## amorphous In-Ga-Zn oxide (In:Ga:Zn = 5:1:3), O atom (neighbours Zn at 1.98 Å (which has 4 O), Zn at 1.98 Å (4 O), Zn at 2.00 Å (4 O), In at 2.16 Å (6 O)), defect-free, quenched sample 1, 1 eV broadening, energy scale calibrated to ZnO's measured peak
LAK with a full core hole on r2SCAN geometries results
remark: not checked against measurements; a learned potential made the glass
cross section at the 1st of 2 maxima in the O K-edge NEXAFS spectrum: 0.77 Mb
cross section at the 2nd of 2 maxima in the O K-edge NEXAFS: 0.98 Mb

## solid NiCl$_{2}$ [R-3m], etch reaction NiCl2(s) + Hacac(g) → NiCl(acac)(g) + HCl(g)
ωB97M-V//r2SCAN+rVV10 results
remark: only r2SCAN+rVV10 has a lab check's verdict
ΔE$_{overall}$ per atom removed: 2.28 eV

## PdSbTe [P2$_{1}$3], r²SCAN geometry
HSE06 hybrid DFT results
mean Fermi velocity v$_{F}$: 6.38 ×10⁵ m/s

## amorphous InGaZnO$_{4}$, In atom (bonded to 5 O; to 6 O without the defect; 2.37 Å from the defect) at an O vacancy (charge +2; the missing O was bonded to 3 In and 1 Ga; nearest metals In at 2.2 Å, Ga at 2.4 Å, In at 2.4 Å, In at 2.6 Å and Ga at 3.4 Å)
LAK on r2SCAN geometries results
remark: such values missed their lab check, which had only other elements; a learned potential made the glass
¹¹⁵In quadrupole coupling C_Q (eQV_zz/h): 107 MHz

## CuAl$_{2}$ [I4/mcm], freestanding 1.1 nm (100) film, 11 atomic planes, both surfaces truncated at the Al plane 1.09 Å above the next Al plane, current in the [001] direction at 300 K
r2SCAN meta-GGA results
remark: not checked against measurements
ballistic electrical conductance per unit transverse length: 13.3 G₀/nm
area-specific ballistic conductance G$_{bal}$/A: 0.938 ×10¹⁵ S/m²
ratio of ballistic conductance per cross-sectional area to that of the bulk: 0.842
conductivity relative to bulk at the same constant relaxation time: 0.742

## bare Ru(0001), RuO4 adsorbed on a full inhibitor layer of ethanethiol (bound by EtSH → C2H5S* + ½ H2; 6.3 per nm²), 1.57 nm² cell
r2SCAN+rVV10 results
remark: not checked against measurements; it binds more strongly between the inhibitors; the adsorbed precursor is ionized, so this holds only at about one per cell
non-dissociative adsorption energy (negative if bound): -1.46 eV

## ZnEt2 adsorbed on chlorinated rutile TiO2(110), with 2.6 terminal Cl and 2.6 bridging Cl per nm², undissociated, 0.87 molecules/nm²
r2SCAN+rVV10 results
remark: at best metastable, as a reacted form is lower in r2SCAN+rVV10
shortest C-Ti bond length between adsorbate and surface: 2.65 Å
maximum adsorption-induced Zn–C bond length change: 0.044 Å
largest change in C-C bond length on adsorption: -0.020 Å
maximum adsorption-induced C–H bond length change: 0.012 Å

## bcc W symmetric tilt Σ9 (114)/[1$\bar{1}$0] GB with B solute, interstitial site of lowest energy, 1 impurity atom per 0.85 nm²
r2SCAN meta-GGA results
remark: this method missed its lab check
E$_{seg}$ relative to an interstitial site in bulk W (negative if bound): -4.23 eV

## a-In-Ga-O (cation ratio In:Ga = 1:5), O vacancy (charge +1; the missing O was bonded to 2 In and 2 Ga; nearest metals Ga at 2.1 Å, In at 2.2 Å, In at 2.2 Å, Ga at 2.6 Å and Ga at 3.1 Å)
HSE06 on r2SCAN geometries results
remark: not checked against measurements; a learned potential made the glass; this form is never the stable one in HSE06
standard deviation σ of the entire In, Ga and H hyperfine pattern in ESR: 255.0 mT
standard deviation σ of the entire In, Ga and H hyperfine pattern in ESR after removing the nucleus with the largest contribution: 138.5 mT
spin delocalization (participation ratio, fraction of the ~180-atom cell): 0.060

## alpha-Si$_{3}$N$_{4}$, Zn$_{\mathrm{i}}$
DD-RSH-CAM results
remark: a lower state may be missing; this method missed its lab check on levels
emission linewidth at 300 K for electron capture by the +2 charge state: 0.68 eV

## an adlayer of Al(CH3) on Mo(111), 1.2 nm² cell
optB88-vdW//rev-vdW-DF2 results
remark: not checked against measurements
E$_{f}$ per adsorbate at 0.8 nm⁻² (average, referenced to Al(s), CH$_{4}$(g) and H$_{2}$(g)): -1.15 eV
E$_{f}$ per adsorbate at 2.5 nm⁻² (average, referenced to Al(s), CH$_{4}$(g) and H$_{2}$(g)): -1.24 eV
E$_{f}$ per adsorbate at 4.2 nm⁻² (average, referenced to Al(s), CH$_{4}$(g) and H$_{2}$(g)): -1.23 eV
E$_{f}$ per adsorbate at 5.8 nm⁻² (average, referenced to Al(s), CH$_{4}$(g) and H$_{2}$(g)): -1.14 eV
E$_{f}$ per adsorbate at 6.7 nm⁻² (average, referenced to Al(s), CH$_{4}$(g) and H$_{2}$(g)): -1.12 eV
E$_{f}$ per adsorbate at 8.3 nm⁻² (average, referenced to Al(s), CH$_{4}$(g) and H$_{2}$(g)): -0.93 eV

## trigonal LiNbO$_{3}$, Na$_{\mathrm{Nb}}$
r2SCAN meta-GGA results
remark: this charge state isn't settled
shortest Na–O separation, defect charge 0: 2.08 Å
magnitude of the Na displacement from its lattice site for defect charge 0: 0.47 Å
shortest Na–O separation, defect charge -4: 2.17 Å
magnitude of the Na displacement from its lattice site for defect charge -4: 0.04 Å

## dried a-SiO$_{2}$ substrate with strained Si exposed at the surface and free OH at 1.4 groups/nm², reaction SiH4 → SiH3* + H*, 1.45 nm² slab cell, gas phase at 10 Pa
transition-state theory on HSE06-D3(BJ)//r2SCAN+rVV10 results
remark: r2SCAN+rVV10 missed its lab check on sticking probabilities; one patch of a glass that a learned potential made; the slab has a lower form; with estimated vibrations
decadic logarithm of the rate coefficient in s⁻¹ for reaction out of the adsorbed state at 250 °C: 7.2

## fluorine interstitial defect in amorphous In-Ga-Zn oxide of metal composition In:Ga:Zn = 1:1:2, charge -1, as a fluoride ion, with F bonded to Zn at 2.05 Å, Zn at 2.36 Å, In at 2.53 Å
r2SCAN meta-GGA results
remark: a learned potential made the glass
ω$_{max}$ of the defect (harmonic, host fixed): 299 cm-1
q$_{Bader}$ of that F: -0.82 e

## a single Cu adatom on one layer of pseudomorphic W on Ta(110)
transition-state theory on r2SCAN+rVV10 results
remark: not checked against measurements; the added element's arrangement is assumed
per-path rate constant for hopping in the lowest-barrier direction at 25 °C: 2.1e+06 s⁻¹
per-path rate constant for hopping in the lowest-barrier direction at 100 °C: 3.3e+07 s⁻¹
per-path rate constant for hopping in the lowest-barrier direction at 250 °C: 7.5e+08 s⁻¹
per-path rate constant for hopping in the lowest-barrier direction at 400 °C: 4.2e+09 s⁻¹

## CHCCCH on the silicon-terminated IrSi(011) surface, Miller index referred to axes b < a < c
RPBE//rev-vdW-DF2 results
remark: the same calculation in rev-vdW-DF2 missed its lab check on binding energies
adsorption free energy in the harmonic approximation at 200 °C and 10 Pa: -0.59 eV
adsorption free energy in the harmonic approximation at 300 °C and 10 Pa: -0.29 eV
adsorption free energy in the harmonic approximation at 400 °C and 10 Pa: 0.00 eV

## clean Cu(100), ordered monolayer of the phosphonic acid C12H11O3P (R-PO(OH)2 → RPO3H* + ½ H2, R = biphenyl-4-yl), Γ = 4.51 molecules nm⁻², 2/cell
rev-vdW-DF2 results
remark: this kind of calculation missed its lab check
monolayer thickness (top atom of the uncoated surface to top atom of the molecules, excluding H): 11.4 Å

## silicon (100) surface, 2×1 dimer reconstruction, with one hydrogen atom on each dimer atom, reaction Si-H* + Hf(MeCp)2Me2 → Si-Me* + HfH(MeCp)2Me (Hf(MeCp)2Me2 = dimethylbis(methylcyclopentadienyl)hafnium), A = 1.18 nm² per cell
optB88-vdW//r2SCAN+rVV10 results
remark: r2SCAN+rVV10 missed its lab check on barriers; crowded by its periodic images
surface reaction barrier starting from the adsorbed state: 1.18 eV

## an isolated pair of neutral F and S atoms, lowest electronic state found, relative to the separate atoms
scalar-relativistic Hartree-Fock results
remark: not checked against measurements
interatomic potential energy U(r) at r = 0.8 Å: 73.13 eV
interatomic potential energy U(r) at r = 0.9 Å: 39.10 eV
interatomic potential energy U(r) at r = 1 Å: 20.17 eV
interatomic potential energy U(r) at r = 1.1 Å: 9.617 eV
interatomic potential energy U(r) at r = 1.2 Å: 3.794 eV
interatomic potential energy U(r) at r = 1.3 Å: 0.683 eV

## polar o-phase (Pca21) HfO$_{2}$ (001) film with 6 layers of metal ions and vacuum on both sides, 1 HCl added per 26 Å² cell on each of the two surfaces, polar c axis, (+) and (−) faces those of the as-cut slab
PBEsol on r2SCAN+rVV10 geometries results
remark: not checked against measurements; the film left that phase as it relaxed, and what it became depends on the search; rough, as the bare film leaves this phase
mean HCl uptake energy per molecule, relative to the adsorbate-free film (negative if downhill): -1.961 eV

## cleavage of an isolated Ta(NH$_{2}$)⁺ ion into NH$_{2}$⁺ and a neutral tantalum atom
ωB97M-V//ωB97X-D3(BJ) results
remark: not checked against measurements; a ground state's spin is unsure; an atom's spin-orbit lowering may be too small
dissociation energy at 0 K: 7.96 eV

## 4H-SiC [P6$_{3}$mc], Zn$_{\mathrm{Si}}$, 4H polytype, charge 0, spin 1, on the hexagonal site of Si, about Cs symmetry, nucleus: Si with 4 C at 1.87 to 1.90 Å, 1.87 Å from the atom with the most spin
r2SCAN on HSE06 geometries results
remark: the isotropic part lacks core polarization
²⁹Si a$_{iso}$: 10.0 MHz
anisotropic part b of the silicon-29 hyperfine interaction (where A∥ = a + 2b): -0.67 MHz

## CH3CHNHCH3 adsorbed on Ni/Si-terminated NiSi(111)
optB88-vdW//rev-vdW-DF2 results
remark: the same calculation in rev-vdW-DF2 missed its lab check
E$_{form}$ (ref. CH$_{4}$(g), NH$_{3}$(g), H$_{2}$(g)): 1.09 eV

## the intermediate in the aqueous cleavage of the Si-N bond of Si(NHSiH3)2(OH)-NHSiH3 (a cluster model of silicon nitride) by HF2⁻ with NH4⁺, 3 further explicit waters, etchant at 1 mol/L, its parts already together, associative path; at this point: adduct
B3LYP-D4/C-PCM results
Si–N(leaving group) distance: 1.982 Å
internuclear separation R(Si–F) of the new bond: 1.739 Å
angle of the new bond relative to the bond to the leaving group: 177 deg